First-principles data

formula  symmetry  system  method  result  experiment
KCuO  I4/mmm  on the lattice of RbCuO  PBEsol+U  calculated band-gap energy 1.56 eV  -
TiO2  Fm-3m  on the lattice of ZrO2  PBEsol  directional harmonic mean hole mass ⟨1/m<sub>h</sub>*⟩⁻¹ 0.573 m_e  unstrained TiO2 (anatase, I41/amd): hole mass 0.8 m_e
LiNbO3  C2/m  -0.8% uniaxial strain along [010]  rev-vdW-DF2  calculated E<sub>g</sub> (direct) 3.608 eV  unstrained LiNbO3 (R3c): smallest direct gap 3.8 eV (single crystal, optical absorption)
HfTa<sub>2</sub>Nb<sub>2</sub>Si<sub>5</sub>  R3m, rhombohedral  -  PBE  V/N 17.5 A^3/atom  -